r²SCAN+rVV10 run on HF adsorbed on fluorinated hexagonal La2O3(0001), with 15.0 F per nm², non-dissociative adsorption, θ = 0.83 nm⁻² (remark: one of several forms of this termination; the surface is metastable, as it has a lower form) finished: closest bonding distance of adsorbate F to surface La = 2.60 Å, minimum H···F distance of the F–H···F hydrogen bonds donated by the adsorbate = 1.46 Å, largest-magnitude change in F-H bond length on adsorption (signed) = 0.050 Å